Computed values

r2SCAN+rVV10 predicts that trigonal Hf16Ta2CdGa4C12Bi4 (P-3m1, trigonal) has an average volume per atom of 16.5 Å^3/atom. DFT (r2SCAN) predicts that orthorhombic Ga3BAs4 (Pmn21, orthorhombic) has a modulus of rigidity of 60 GPa and a Young modulus of 145 GPa. r2SCAN+rVV10 predicts that tetragonal CsHf4Ta2Te2Se2 (P-4m2, tetragonal) has a magnetization M of 0.00 Bohr magnetons per atom. r2SCAN+U+rVV10 gives orthorhombic Cu2Si3O7 (Cmc21, orthorhombic) a proportion of the equilibrium particle surface occupied by the dominant facet type of 78 % and an average surface energy of the equilibrium crystal shape of 0.52 J m-2. hybrid DFT (HSE06) predicts that triclinic TaMoO4 (P-1, triclinic) has a highest magnetic moment on any atom of 1.43 Bohr magnetons and a magnetic polarization J of 0.00 T. DFT (r2SCAN) predicts that a neutral Cu vacancy in Na2CuP (Cmcm) has a M_tot(with vacancy) − M_tot(pristine) of 0.96 Bohr magnetons. r2SCAN+rVV10 gives trigonal Fe2Ga2S5 (P-3m1, trigonal) a highest magnetic moment on any atom of 3.35 Bohr magnetons and a magnetic polarization J of 0.00 T. r2SCAN+U predicts that triclinic CuRu2O6 (P-1, triclinic) has an enthalpy of formation of -1.01 eV/atom. hybrid DFT (HSE06) predicts that trigonal Zn2NiAl2F14 (P-3, trigonal) has a calculated energy band gap of 3.31 eV. r2SCAN+rVV10 predicts that the triclinic Cs6Pb5InBr18(011) surface (P1, triclinic) has a γ_surf of 0.20 J m-2. DFT (LDA) predicts that hexagonal Pd3Pt3BeSb2 (P-62m, hexagonal) has an average volume per atom of 15.2 Å^3/atom. DFT (r2SCAN) gives the cubic Mg4W13Ru12(100) surface (I-43m, cubic) an E_vac − E_F of 4.41 eV. DFT (r2SCAN) predicts that the orthorhombic Mg6Rh(100) surface (Cmcm, orthorhombic) has an E_vac − E_F of 3.43 eV. r2SCAN+U+rVV10 gives Cu2SO4 (I41/a) an average volume per atom of 14.0 Å^3/atom. DFT (r2SCAN) gives the point defect H_i in tetragonal Ni6RuZn (I41/amd, tetragonal) an E_bind (single H interstitial) of -0.07 eV, a V(host + one H atom) − V(host) of 1.8 Å3, a ΔM_tot of the cell on adding one H atom of -2.08 Bohr magnetons and a net magnetic moment reduction caused by one added H atom of 2.08 Bohr magnetons. DFT (r2SCAN) predicts that hexagonal Li2CaO2 (P63/mmc, hexagonal) has a separation between the STH level and the top of the valence band of 1.59 eV and a hole self-trapping energy of 0.45 eV.